DFT results

Calculations on AgScS2 [P-3m1, #164] with HSE06 yield a highest zone-centre vibrational wavenumber from HSE06, excluding the LO shift of 330 cm⁻¹, a Raman scattering efficiency of the strongest peak above 50 cm⁻¹ (HSE06) of 1184.7 10⁻⁹ per cm and steradian, a sum of HSE06 scattering efficiencies of all Raman peaks above 50 cm⁻¹ excluding longitudinal optical phonons of 2065.1 10⁻⁹ per cm and steradian and a strongest-peak-to-total Raman area ratio A_peak/A_total (HSE06) of 57 %.
Calculations on NiSnF6 [R-3, #148] with r²SCAN+U yield a largest atom-resolved magnetic moment of 1.77 Bohr magnetons, a magnetisation μ0M of 0.00 T and a ferromagnetic stabilization energy relative to the lowest competing magnetic order of -1 meV per magnetic atom.
Calculations on AgPO4 [C2/c] with r²SCAN+rVV10 yield a formation energy per atom of -1.4 eV per atom.
Calculations on Nb4SnC2 [Cmcm] with r²SCAN yield a formation energy per atom of -0.4 eV per atom.